Simulation summary

At the HSE06+D3(BJ) level, TiZrHfS₆ (space group P312) shows a bulk modulus of 48 GPa.
According to DFT (PBEsol), BiMgAu (space group F4̄3m) (at 3 GPa) has a lowest optical phonon at the zone centre (negative if imaginary) of 115.8 cm⁻¹.
At the DFT (PBEsol) level, YZr2N3 (space group I4/mmm) shows a formation energy of -1.89 eV/atom.
According to DFT (r2SCAN), Ag2SnS2Se (space group Cmc21) (remark: without LO-TO splitting) has a highest zone-center phonon of 358 cm-1.
At the DFT (PBEsol) level, ZrBaSb₂O₈ (space group P3̄m1) shows a volume of 17.9 Å³/atom.
According to DFT (PBEsol), HgCd₂MgS₄ (space group Pm) (remark: without LO-TO splitting) has a highest zone-center phonon of 334 cm-1.
At the rVV10 level, Bi3AsS2Se4 (space group Cm) shows a bulk modulus of 36 GPa.
At the hybrid DFT (HSE06) level, YLiSTe (space group P3m1) (remark: without LO-TO splitting) shows a highest zone-center phonon of 373 cm-1.